Computed values

When a Janus monolayer of SnS-type SiGeSe2 with the SiSe half above and the GeSe half below (in a form with the cell's two metals shifted opposite ways, on the polar form's lattice) is calculated with r²SCAN+rVV10 (remark: not checked against measurements; the gap closes away from the polar form, so it's sensitive to the k-mesh), the energy relative to the polar form is 290.58 meV per 4-atom cell.
When 1L SnSiSeTe (SnS-type, top Si/Se, bottom Sn/Te) (nonpolar reference, at the polar phase's lattice) is calculated with PBEsol (remark: not checked against measurements; the gap closes away from the polar form, so it's sensitive to the k-mesh), the energy relative to the polar form is 353.72 meV per 4-atom cell.